Calculations on one Mo atom on free-standing monolayer 1T-TiS2 with one S vacancy in the upper face with r²SCAN+rVV10 (remark: not checked against measurements; assumes that the spin changes freely) yield a barrier to pass through the sheet from its deepest site of 1.57 eV.
Calculations on one Ta atom on a free-standing pristine WS2 monolayer with the trigonal prismatic 1H structure with r²SCAN+rVV10 (remark: not checked against measurements; assumes that the spin changes freely; a lower state that displaces an atom of the sheet isn't counted) yield a barrier to pass through the sheet from its deepest site of 2.54 eV.
Calculations on single W atom on free-standing ML 1H-MoSe2 with a pair of nearest-neighbour vacant Se columns with RPBE on r²SCAN+rVV10 geometries (remark: not checked against measurements; leaving the opening costs more; a lower state that displaces an atom of the sheet isn't counted) yield a barrier to pass through the sheet from its deepest site of 0.89 eV.
Calculations on a single Hf atom on free-standing graphene with a mono-H-terminated divacancy (4 rim atoms, one H each) with rev-vdW-DF2 on r²SCAN+rVV10 geometries (remark: not checked against measurements; leaving the opening costs more; a lower state that displaces an atom of the sheet isn't counted) yield a barrier to pass through the sheet from its deepest site of 1.45 eV.
With rev-vdW-DF2 on r²SCAN+rVV10 geometries, we obtain for one Zr atom on free-standing pristine hexagonal bilayer SiO2 (remark: not checked against measurements; assumes that the spin changes freely) a barrier to pass through the sheet from its deepest site of 2.70 eV.
With r²SCAN+rVV10, we obtain for single In atom on freestanding 1T-PtSe2 monolayer with two Se vacancies at nearest sites on opposite faces (remark: not checked against measurements; may not be converged; leaving the opening costs more) a barrier to pass through the sheet from its deepest site of 0.96 eV.
Calculations on Ir adatom on a free-standing 1T-SnS2 monolayer containing a single top-layer S vacancy with RPBE on r²SCAN+rVV10 geometries (remark: not checked against measurements) yield a barrier to pass through the sheet from its deepest site of 2.66 eV.
Calculations on one sodium atom on free-standing monolayer 1H-WSe2 with one tungsten vacancy with HSE06+rVV10 on r²SCAN+rVV10 geometries (remark: not checked against measurements; leaving the opening costs more) yield a barrier to pass through the sheet from its deepest site of 1.15 eV.
Calculations on one Hf atom on free-standing monolayer GaS with one S vacancy in the upper face with r²SCAN+rVV10 (remark: not checked against measurements; assumes that the spin changes freely; leaving the opening costs more) yield a barrier to pass through the sheet from its deepest site of 3.90 eV.
Calculations on one Hf atom on free-standing monolayer h-BN with a 21.8° tilt boundary of pentagons and heptagons, with B-B bonds with r²SCAN+rVV10 (remark: not checked against measurements; an electronic state is unsure) yield a barrier to pass through the sheet from its deepest site of 2.69 eV.
With r²SCAN+rVV10, we obtain for individual Pt atom on a free-standing 1H-MoTe2 monolayer in which O occupies one Te site of the upper Te plane (remark: not checked against measurements) a barrier to pass through the sheet from its deepest site of 1.11 eV.
With RPBE on r²SCAN+rVV10 geometries, we obtain for single V adatom on a free-standing pristine 1T-PtSe2 monolayer (remark: not checked against measurements) a barrier to pass through the sheet from its deepest site of 1.78 eV.
With rev-vdW-DF2 on r²SCAN+rVV10 geometries, we obtain for one Mn atom on free-standing pristine monolayer GaS (remark: not checked against measurements; assumes that the spin changes freely) a barrier to pass through the sheet from its deepest site of 1.39 eV.
Calculations on one Rh atom on free-standing monolayer 1T-TiS2 with two S vacancies, one in each face and as close as they can be with HSE06+rVV10 on r²SCAN+rVV10 geometries (remark: not checked against measurements; the empty opening is metastable; assumes that the spin changes freely) yield a barrier to pass through the sheet from its deepest site of 0.90 eV.
Calculations on a single Ir adatom on free-standing pristine monolayer 1H-WSe2 under 2% biaxial tensile strain with HSE06+rVV10 on r²SCAN+rVV10 geometries (remark: not checked against measurements; may not be converged) yield a barrier to pass through the sheet from its deepest site of 1.57 eV.
With rev-vdW-DF2 on r²SCAN+rVV10 geometries, we obtain for one Sb atom on free-standing monolayer 1H-WS2 with one W vacancy (remark: not checked against measurements; assumes that the spin changes freely; leaving the opening costs more) a barrier to pass through the sheet from its deepest site of 2.28 eV.
Calculations on individual Ru atom on a free-standing 1H-WSe2 monolayer in which O occupies one Se site of the upper Se plane with r²SCAN+rVV10 (remark: not checked against measurements; assumes that the spin changes freely; a lower state that displaces an atom of the sheet isn't counted) yield a barrier to pass through the sheet from its deepest site of 1.91 eV.
With RPBE on r²SCAN+rVV10 geometries, we obtain for one W atom on free-standing pristine hexagonal bilayer SiO2 (remark: not checked against measurements; the top is a crossing of two electronic states; a lower site may be missing; assumes that the spin changes freely) a barrier to pass through the sheet from its deepest site of 2.73 eV.
With r²SCAN+rVV10, we obtain for single Cu atom on suspended single-layer InSe with one V_Se in the top face (remark: not checked against measurements; leaving the opening costs more) a barrier to pass through the sheet from its deepest site of 1.16 eV.
With RPBE on r²SCAN+rVV10 geometries, we obtain for one Y atom on free-standing monolayer 1T-SnS2 with one S vacancy in the upper face (remark: not checked against measurements) a barrier to pass through the sheet from its deepest site of 2.11 eV.
With rev-vdW-DF2, we obtain for single W atom on suspended single-layer 1H-NbS2 with one V_S in the top face (remark: not checked against measurements; a lower state that displaces an atom of the sheet isn't counted) a barrier to pass through the sheet from its deepest site of 1.44 eV.
Calculations on one Ru atom on free-standing pristine monolayer GaSe with r²SCAN+rVV10 (remark: not checked against measurements) yield a barrier to pass through the sheet from its deepest site of 3.75 eV.
With rev-vdW-DF2 on r²SCAN+rVV10 geometries, we obtain for single Sn adatom on a free-standing pristine 1T-PtS2 monolayer (remark: not checked against measurements) a barrier to pass through the sheet from its deepest site of 2.86 eV.
With rev-vdW-DF2 on r²SCAN+rVV10 geometries, we obtain for one copper atom on free-standing monolayer 1H-MoS2 with one molybdenum vacancy (remark: not checked against measurements; the saddle is unconfirmed; leaving the opening costs more; this method shows no barrier at that structure) a barrier to pass through the sheet from its deepest site of -0.08 eV.
With rev-vdW-DF2 on r²SCAN+rVV10 geometries, we obtain for one N atom on free-standing pristine monolayer 1H-WS2 (remark: r2SCAN+rVV10 missed the one such barrier measured; bonds of the sheet break open; the atom probably desorbs more easily than it passes; a lower state that displaces an atom of the sheet isn't counted; partly strain, at r2SCAN+rVV10's lattice constant) a barrier to pass through the sheet from its deepest site of 1.45 eV.
Calculations on a single Mo adatom on free-standing pristine monolayer 1H-MoS2 under 2% biaxial tensile strain with RPBE on r²SCAN+rVV10 geometries (remark: not checked against measurements; assumes that the spin changes freely) yield a barrier to pass through the sheet from its deepest site of 2.27 eV.
With r²SCAN+rVV10, we obtain for one Ti atom on a free-standing pristine MoTe2 monolayer with the trigonal prismatic 1H structure (remark: not checked against measurements; assumes that the spin changes freely) a barrier to pass through the sheet from its deepest site of 3.32 eV.
Calculations on one Ta atom on free-standing pristine monolayer 1H-MoTe2 with HSE06+rVV10 on r²SCAN+rVV10 geometries (remark: not checked against measurements; the top is a crossing of two electronic states; assumes that the spin changes freely) yield a barrier to pass through the sheet from its deepest site of 4.98 eV.
Calculations on one Ti atom on a free-standing pristine MoSe2 monolayer with the trigonal prismatic 1H structure with HSE06+rVV10 on r²SCAN+rVV10 geometries (remark: not checked against measurements; assumes that the spin changes freely; a lower state that displaces an atom of the sheet isn't counted) yield a barrier to pass through the sheet from its deepest site of 1.71 eV.
Calculations on one Pt adatom on free-standing graphene with an alternating N,O rim-substituted divacancy (4 substituted sites) with HSE06+rVV10 on r²SCAN+rVV10 geometries (remark: not checked against measurements; leaving the opening costs more) yield a barrier to pass through the sheet from its deepest site of 1.48 eV.
With RPBE on r²SCAN+rVV10 geometries, we obtain for one Ru atom on free-standing pristine monolayer 1H-MoTe2 (remark: not checked against measurements) a barrier to pass through the sheet from its deepest site of 2.00 eV.
Calculations on single Co adatom on a free-standing pristine 1T-PtS2 monolayer with RPBE on r²SCAN+rVV10 geometries (remark: not checked against measurements) yield a barrier to pass through the sheet from its deepest site of 2.51 eV.